{"formula": "F6LiMoRb2", "sg": "Fm-3m", "xc": "GGA-PBEsol", "largest spin moment on one atom [μB]": 2.497}
{"formula": "CrO4W", "sg": "P-42_1m", "xc": "GGA-PBE", "largest spin moment on one atom [μB]": 1.611}
{"formula": "FeSO4 (ferrous sulfate)", "sg": "Pnma", "case": "uniaxial strain ε = +2% along [001]", "xc": "GGA-PBEsol", "largest spin moment on one atom [μB]": 3.596, "energy relative to the unstrained cell [meV/atom]": 1.022, "uniaxial stress, positive in tension [GPa]": 1.636, "experimental value": "unstrained FeSO4 (CrVO4 type, Cmcm): ordered moment = 4.1 μB (for Fe)"}
{"formula": "Co2La4NiO10", "sg": "I4/mmm", "xc": "r²SCAN", "largest spin moment on one atom [μB]": 1.420}